DFT results

| compound | symmetry | system | functional | remark | result |
|---|---|---|---|---|---|
| melt-quenched amorphous InGaZnO4 (quench rate 270 K/ps) | - | Zn atom (bonded to 3 O; 3.05 Å from the defect) at an O vacancy holding two H (charge +2; as one H on metal and a hydroxyl; the missing O was bonded to 1 In, 1 Ga and 2 Zn; nearest metals Ga at 1.8 Å, Zn at 2.1 Å, In at 2.3 Å, Zn at 2.5 Å and Zn at 3.3 Å) | r²SCAN | such values missed their lab check; a learned potential made the glass | quadrupole coupling C_Q of ⁶⁷Zn 47.8 MHz; field-gradient asymmetry η 0.49 |
| Si-O bond breaking by HF(aq) in SiO2 modeled as a Si(OH)3-OSi(OSiH3)3 cluster | - | 3 further explicit waters, etchant at 1 mol/L, associative path | PBE0-D3(BJ)/SMD//B3LYP-D4 | this method missed its lab check | Gibbs energy barrier at 25 °C (largest rise from the reactants or any minimum reached first) 63.0 kJ/mol; log10 of the Eyring rate per bond in s⁻¹ (25 °C, 1 mol/L of etchant) 1.8 |
| amorphous indium-gallium oxide (1:2 In:Ga) | - | O atom (neighbours Ga at 1.82 Å (which has 3 O), Ga at 1.90 Å (6 O), In at 2.16 Å (6 O); 3.12 Å from the defect) at an O vacancy (charge +1; the missing O was bonded to 2 In and 2 Ga; nearest metals Ga at 1.7 Å, In at 2.0 Å, In at 2.4 Å, Ga at 2.5 Å and Ga at 3.4 Å) | HSE06 on r²SCAN geometries | not checked against measurements; a learned potential made the glass; this form is never the stable one in HSE06 | isotropic ¹⁷O hyperfine coupling -25.2 MHz; principal ¹⁷O hyperfine value (smallest in size) -16.1 MHz; principal ¹⁷O hyperfine value (middle in size) -16.5 MHz; principal ¹⁷O hyperfine value (largest in size) -43.1 MHz |
| the reaction Mo((CH3)3CN)2(N(CH3)2)2(g) + Si2H6(g) → MoSi2(s) + 2 CH3C(CH2)CH3(g) + 2 CH3NCH2(g) + 5 H2(g) + N2(g) | - | - | ωB97M(2) with measured sublimation enthalpies and rev-vdW-DF2's formation energy of the solid | the same calculation in ωB97M-V missed its lab check | reaction enthalpy at 298 K 0.61 eV |
| hydroxylated (-111) surface of monoclinic HfO2 with 2.3 terminal and 2.3 bridging OH groups per nm² | - | surface Hf atom (bonded to 6 O, and to N of the adsorbate; 1.8 Å below the adsorbate-free surface's top heavy atom) beside the adsorbed product of the step O-Hf(NMe2)3* → O-HfH(NMe2)2* + MeN=CH2 (earlier: Hf(NMe2)4 binds at O-H and loses NMe2 as HNMe2), coverage 0.76 per nm² | HSE06 ΔSCF on r²SCAN+rVV10 geometries | its lab check passed, but had no case like this; its calibration, in a metal, may not carry over; the product may have lower forms; less sure for a transition metal in a compound | core-level Hf 4f7/2 binding energy (from the vacuum level of the adsorbate-free surface, calibrated to one measured line) 21.33 eV |
| gas-phase ion-pair formation e⁻ + AlMe(OiPr) → Al(OiPr)⁺ + CH3⁻ + e⁻ | - | - | B2GP-PLYP-D3(BJ)//ωB97X-D3(BJ) | not checked against measurements | thermochemical threshold energy at 0 K 9.84 eV |
| MoO(C2H5)Cl2 on Mo(110) | - | - | optB88-vdW//rev-vdW-DF2 | the same calculation in rev-vdW-DF2 missed its lab check | formation energy (against Mo(s), CH4(g), HCl(g), H2O(g) and H2(g)) -3.51 eV |
| a free-standing (110) film of 6 cation layers cut from tetragonal (P42/nmc) ZrO2 | - | indexed on a 3.6 × 3.6 × 5.2 Å cell, with 4 H2O taken up on each face per 26 Å² cell | PBEsol on r²SCAN+rVV10 geometries | not checked against measurements; some molecules are loosely bound and turn easily; sensitive to the arrangement of H | magnitude of the difference between its faces' vacuum levels 0.00 eV |
| nickel monoaluminide | Pm-3m | H at a vacancy trap on the Al sublattice, H next to 2 Ni and 2 Al, one Ni atom moved from its own site to a site of Al | r²SCAN | not checked against measurements; the lone vacancy reconstructs, with one Ni atom moved from its own site to a site of Al | binding energy of interstitial H to the vacancy (positive if they attract, without zero-point energy) 0.70 eV; binding energy of interstitial H to the vacancy (positive if they attract, with zero-point energy) 0.69 eV |
| Ti(NH2)Cl* → Ti(HCl)(NH)* on N/Ti-terminated TiN(100) | - | - | harmonic transition-state theory on r²SCAN+rVV10//rev-vdW-DF2 | the same calculation in rev-vdW-DF2 missed its lab check on barriers | log10 of the forward rate constant in s⁻¹ (200 °C) -20.4; log10 of the forward rate constant in s⁻¹ (300 °C) -14.2; log10 of the forward rate constant in s⁻¹ (400 °C) -9.9; log10 of the backward rate constant in s⁻¹ (300 °C) 12.0 |
| aqueous cleavage of the Si-O bond of SiH-O at a corner of the cage Si4O6, whose other corners bear H (a cluster model of hydrogen silsesquioxane) by water | - | 3 further explicit waters, in pure water, associative path | ωB97M-V/SMD//B3LYP-D4 | this method missed its lab check | gas-phase electronic part of the Gibbs energy barrier at 25 °C 47.3 kJ/mol; continuum solvation part of the Gibbs energy barrier at 25 °C -44.0 kJ/mol; zero-point part of the Gibbs energy barrier at 25 °C 4.4 kJ/mol; thermal enthalpy part of the Gibbs energy barrier at 25 °C -0.8 kJ/mol; entropic (-TΔS) part of the Gibbs energy barrier at 25 °C 46.0 kJ/mol |
| SiH2F2 adsorbed on Si-terminated ZrSi2(021) (axes c < a < b) | - | - | rev-vdW-DF2 | this method missed its lab check on binding energies | harmonic free energy of adsorption at 10 Pa (200 °C) 0.83 eV; harmonic free energy of adsorption at 10 Pa (300 °C) 1.06 eV; harmonic free energy of adsorption at 10 Pa (400 °C) 1.28 eV |
| gaseous ClF | - | name: chlorine monofluoride | ωB97M-V without VV10//ωB97X-D3(BJ) | - | dipole moment 0.88 D |
| a parallel bilayer of MoSe2 on WSe2 in AbA CaC stacking | - | sites lettered from the bottom, anions in capitals, strained to a common lattice, in an applied vertical field D/ε0, positive upward, atoms held fixed, steps are vacuum above minus below, without the applied field's own drop | rev-vdW-DF2 | not checked against measurements | electrostatic potential step at 2 V/nm 2284.4 mV |
| TiO2 (rutile phase, 8-f.u. supercell, 1 Ti replaced with Si) | - | (101) film clamped to the lattice of RuO2, space group P-1 | PBEsol | not checked against measurements | strain energy relative to the stress-free cell 4.8 meV per formula unit; mean in-plane stress (positive if tensile) -1.9 GPa; strain imposed on the film's plane through the basal lattice constant (positive if tensile) -1.86 %; strain imposed on the film's plane through lattice constant c (positive if tensile) 6.19 % |
| hydrogenated amorphous silicon carbide (a-SiC:H, 42 at.% H, Si40C44H60 cell) | - | one H2 molecule | PBE0-D3(BJ) on r²SCAN+rVV10 geometries | not checked against measurements; the glass is a bond-switching model | barrier to permeation (highest point of the easiest path through the glass, relative to the free gas, median over 5 cells) 0.62 eV; barrier to diffusion (highest point of the easiest path through the glass, relative to the lowest site, median over 5 cells) 0.76 eV |
| EtI adsorbed on α-cristobalite SiO2(101) with 4.9 single silanols per nm² | - | coverage 0.61 per nm², intact | HSE06-D3//r²SCAN+rVV10 | the same calculation in r2SCAN+rVV10 missed its lab check | adsorption energy (negative if bound) -0.59 eV |
| gaseous FeF2 | - | name: iron difluoride | B2GP-PLYP-D3(BJ)//ωB97X-D3(BJ) | not checked against measurements | vertical ionization energy 11.13 eV; adiabatic ionization energy 10.97 eV |
| aqueous cleavage of the B-N bond of B(OH)2-NHB(NH2)2 (a cluster model of boron nitride) by water (helped by H3PO4) | - | 3 further explicit waters, etchant at 1 mol/L, associative path | ωB97M-V/C-PCM//B3LYP-D4 | this method missed its lab check; the change with temperature is unreliable | log10 of the Eyring rate per bond in s⁻¹ (80 °C, 1 mol/L of etchant) 4.4; log10 of the Eyring rate per bond in s⁻¹ (160 °C, 1 mol/L of etchant) 4.0 |
| transition state of the gas-phase reaction HfCpCl3 + SiH(NH2)3 → HfHCl3 + Si(NH2)3(cyclo[CHCHCHCHCH]) | - | singlet path; second reactant: a molecular model of a hydride on nitride; surface modeled: silicon nitride | ωB97X-D3(BJ) | another of the model's groups binds in the highest saddle, which may lie too low | Si-C distance (forming bond) 2.15 Å; Si-C Mayer bond order (forming bond) 0.67 |
| CHC(ads) on O-precovered Ir(211) with an O areal density of 5.5 × 10^14 cm⁻² | - | 1.09 nm² cell | optB88-vdW//rev-vdW-DF2 | the same calculation in rev-vdW-DF2 missed its lab check on clean surfaces | formation energy (against CH4(g) and H2(g)) 2.06 eV; change in adsorption energy from the clean surface (positive if weaker) 0.42 eV |
| the gas-phase reaction Mg(Me-amd)2 → Mg(Me-amd) + Me-amd | - | Me-amd: N,N'-dimethylacetamidinato | a collision-limit estimate on ωB97M-V//PBE0-D3(BJ) | not checked against measurements | log10 of an upper bound on the high-pressure rate constant in s⁻¹ (200 °C) -28.1; log10 of an upper bound on the high-pressure rate constant in s⁻¹ (300 °C) -19.7; log10 of an upper bound on the high-pressure rate constant in s⁻¹ (400 °C) -13.7 |
| the gas-phase reaction Mo(CO)5(PF3) → Mo(CO)5 + PF3 | - | - | ωB97M-V//PBE0-D3(BJ) | this method missed its lab check | bond dissociation enthalpy at 298 K 154.9 kJ/mol; Gibbs energy of reaction at 298 K and 1 bar 110 kJ/mol; Gibbs energy of reaction at 500 K and 1 bar 77 kJ/mol; Gibbs energy of reaction at 700 K and 1 bar 44 kJ/mol |
| HiPr-amd adsorbed on Co(0001) | - | HiPr-amd: N,N'-diisopropylacetamidine | RPBE//rev-vdW-DF2 | the same calculation in rev-vdW-DF2 missed its lab check | adsorption energy (negative if bound) 1.00 eV; formation energy (against CH4(g), NH3(g) and H2(g)) 9.25 eV |
| amorphous phase of In-Ga-Zn-O with 4:2:3 cation stoichiometry | - | O atom (bonded to 1 In, 1 Ga and 2 Zn; 3.97 Å from the defect) at interstitial H (charge -1; as a hydroxyl; nearest metals Zn at 2.4 Å, Zn at 2.4 Å, Ga at 2.5 Å, Zn at 2.6 Å and Ga at 2.8 Å) | HSE06 on r²SCAN geometries | such values missed their lab check; a learned potential made the glass; it may ionize in a larger cell; metals trap two of the electrons, and in HSE06 such forms are almost never as stable as charge +1 | quadrupole coupling C_Q of ¹⁷O -2.63 MHz |
| 2H-molybdenum disulfide | P6_3/mmc | point defect Al_i | r²SCAN+rVV10 with HSE06 band edges | a further charge may be stable; a charge may not be stable; a lower state may be missing | highest stable charge 3 e |
| NiPdTe | Pnma | r2SCAN structure, axes b < c < a | r²SCAN | - | ballistic conductance per area (across the (111) plane) 0.499 ×10¹⁵ S/m² |
| aqueous silicon oxynitride etch step in which water breaks the Si-O bond of the model cluster Si(NH2)(OH)2-OSiH3 with the help of H3PO4 | - | 3 further explicit waters, etchant at 1 mol/L, associative path | LC-ωPBE-D3(BJ)/SMD//B3LYP-D4 | this method missed its lab check | Gibbs energy of the reactant complex relative to the separated reactants (25 °C) -1.6 kJ/mol; Gibbs energy of the first transition state relative to the separated reactants (Si-O forms, 25 °C) 13.5 kJ/mol; Gibbs energy of the first intermediate relative to the separated reactants (adduct, 25 °C) 1.5 kJ/mol; Gibbs energy of the second intermediate relative to the separated reactants (adduct, 25 °C) -9.0 kJ/mol; Gibbs energy of the third intermediate relative to the separated reactants (adduct, 25 °C) 13.0 kJ/mol; Gibbs energy of the fourth transition state relative to the separated reactants (Si-O breaks, 25 °C) 38.0 kJ/mol |
| the reaction Al(CH3)2Cl2* → Al(CH3)2Cl* + Cl* on Al/Ir-terminated IrAl(110) | - | - | harmonic transition-state theory on RPBE//rev-vdW-DF2 | - | log10 of the forward rate constant in s⁻¹ (200 °C) 10.3; log10 of the forward rate constant in s⁻¹ (300 °C) 10.7; log10 of the forward rate constant in s⁻¹ (400 °C) 11.0; log10 of the backward rate constant in s⁻¹ (300 °C, per site at unit coverages) 3.9 |
| the gas-phase dissociation GaCl2(dmp)⁺ → GaCl(dmp) + Cl⁺ | - | dmp: 3-dimethylaminopropyl | ωB97M-V//ωB97X-D3(BJ) | not checked against measurements | dissociation energy at 0 K 9.14 eV |
| lithium niobate | R3c | LiNbO3-type structure, in tension along [0001], other stresses relaxed | r²SCAN | past the first instability in r2SCAN | transverse strain (along [2-1-10], at 12.5% tensile strain) -2.3 %; transverse strain (along [2-1-10], at 15% tensile strain) -2.5 %; transverse strain (along [2-1-10], at 17.5% tensile strain) -2.7 %; transverse strain (along [2-1-10], at 20% tensile strain) -2.7 %; transverse strain (along [2-1-10], at 22.5% tensile strain) -2.6 %; transverse strain (along [2-1-10], at 25% tensile strain) -2.4 % |
| gaseous GeH2(NMe3)⁻ | - | doublet, in loosely held pieces, anion of: dihydrido(trimethylamine)germanium | ωB97X-D3(BJ) | - | zero-point energy 3.599 eV |